Computed values

At the PBEsol+SOC level, CoSm3Sn in #221 (on the lattice of La3CoSn) (remark: doubtful) shows a D(E) averaged from about 0.2 eV below to about 0.2 eV above EF of 5.529 states/eV per atom, a largest local spin magnetic moment μ_spin of 5.436 Bohr magnetons and a largest magnitude of the atomic orbital moment μL of 1.827 Bohr magnetons.
At the SOGGA level, NVW in #156 shows an enthalpy of formation of -0.59 eV/atom.
At the LDA level, Br7IMg2V2 in #8 (remark: not the ground state) shows a net magnetic moment μ of 0.50 μ_B/atom.
According to r²SCAN+SOC, GaGeSb in #166 has a D(E) averaged from about 0.2 eV below to about 0.2 eV above EF of 0.067 states/eV per atom.
According to r2SCAN, As2GaIn2Sb in #1 has a ρ of 5.536 g/cm^3, a mean distance to the closest neighbouring atom of 2.566 Å and a mean bond length at the Ga site for 4-fold coordination of 2.543 Å.
At the HISS+SOC level, Cl2O4PbSb2Sr in #38 shows a theoretical minimum direct band gap of 4.025 eV, a harmonic mean of the directional hole effective masses of 2.479 m_e, a G_VRH of 28.97 GPa, a Young's modulus E in the Hill approximation of 74.01 GPa, a polycrystalline Poisson's ratio ν (Hill average) of 0.278 and a polycrystalline longitudinal elastic wave velocity vl of 3.958 km/s.
At the HSE06 level, AlAsCa2O6 in #225 (on the lattice of Sr2AlAsO6) shows a theoretical minimum direct band gap of 3.279 eV.
At the HSE06 level, Hf2MnRh in #123 (remark: doubtful: it includes the strain energy of another functional's geometry) shows an enthalpy of formation of -0.40 eV/atom.